DFT results

RaSnO3 (P6_3/mmc) | DFT-r2SCAN | mass per unit volume: 8.33 g/cm³ | formation energy with respect to competing phases: 32 meV atom⁻¹ | E_coh per atom: 4.98 eV per atom
InP (P42/mnm) | DFT-PBEsol | mass per unit volume: 4.52 g/cm³ | formation energy with respect to competing phases: 68 meV atom⁻¹ [observed: InP (F-43m): density 4.787 g/cm³ (300 K)]
Ta3VSb12O32 (P1) | DFT-r2SCAN | mass per unit volume: 6.75 g/cm³ | formation energy with respect to competing phases: 14 meV atom⁻¹ | E_coh per atom: 4.99 eV per atom
LiZr3Al2N (Fd-3m) | DFT-r2SCAN | mass per unit volume: 5.00 g/cm³ | formation energy with respect to competing phases: 49 meV atom⁻¹ | E_coh per atom: 5.21 eV per atom | density of states at the Fermi level: 0.69 per eV per atom